Simulation summary

NbCoAl [Pnma, No. 62]; GGA-PBEsol; DOS within ~0.4 eV of EF 0.758 states/eV per atom; Hill shear modulus 37.36 GPa; modulus of elasticity (Hill average) 104.6 GPa; Poisson's ratio (Voigt–Reuss–Hill average) 0.401; longitudinal wave velocity of the polycrystalline aggregate 5.672 km/s; isotropic aggregate VS 2.311 km/s